DFT results

Q: What does r2SCAN ΔSCF on r2SCAN+rVV10 geometries give for a C atom (in a molecule with no bond to the surface; bonded to 2 H and 2 C; one of 2 alike) of intact adsorbed trimethyl(pyrrolidino)silane on (101) surface of α-cristobalite SiO2 with a single-silanol density of 4.9 nm⁻² (coverage 0.61 per nm²) (remark: not checked against measurements)?
A: The core-level C 1s binding-energy shift (relative to C bonded to 2 H and 2 C in gaseous SiMe3(NC4H8)) is -0.04 eV, the initial-state part of the C 1s shift (relative to C bonded to 2 H and 2 C in gaseous SiMe3(NC4H8)) is 0.53 eV and the final-state (screening) part of the C 1s shift (relative to C bonded to 2 H and 2 C in gaseous SiMe3(NC4H8)) is -0.57 eV.